Simulation summary

crystal  symmetry  method  remark  energy of mixing from Zr3CN2 and Hf3CN2 in the I4/mmm structure [meV/atom]
ordered Hf2.5Zr0.5CN2  Cmmm  PBE  -  5.918
ordered Hf1.5Zr1.5CN2  Amm2  PBEsol  doubtful: it includes the strain energy of another functional's geometry  -0.818